[r2SCAN+rVV10 with HSE06 band edges] tetragonal Zr₅Te₄ (100)/orthorhombic GeSe (001) contact (remark: this method failed a lab check: a barrier's change between two metals on one substrate): n-SBH = 0.53 eV, p-SBH = 0.80 eV
[r2SCAN with hybrid band edges] amorphous Zr0.7Lu0.3O1.85 on GaN (remark: a learned potential made the glass; this method failed a lab check: barrier for electrons): electron tunneling barrier = 1.431 eV
[r2SCAN with HSE06 band edges] Nb₃Sn deposited on AlN (0001) (remark: this method failed its lab check): n-SBH = 2.43 eV, p-SBH = 3.18 eV
[r2SCAN with HSE06 band edges] Zn deposited on c-BN (001) (remark: this method failed its lab check): n-SBH = 3.62 eV, p-SBH = 2.16 eV
[r2SCAN with hybrid band edges] GaN covered by a-Sc₀.₇Tm₀.₃O₀.₉₁N₀.₃₉ (remark: a learned potential made the glass; this method failed a lab check: barrier for electrons; 4f levels left out): electron tunneling barrier = 1.311 eV
[r2SCAN+rVV10 with HSE06 band edges] cubic Pt (111)/tetragonal NbO₂ (101) contact (remark: this method failed a lab check: a barrier's change between two metals on one substrate): n-SBH = 0.35 eV, p-SBH = 1.17 eV
[r2SCAN with HSE06 band edges] TiPt₈ deposited on Ga₂AsP (001) (remark: this method failed its lab check): n-SBH = 1.19 eV, p-SBH = 0.62 eV
[r2SCAN with HSE06 band edges] Cr₃Si deposited on diamond (100) (remark: this method failed its lab check): n-SBH = 3.47 eV, p-SBH = 1.82 eV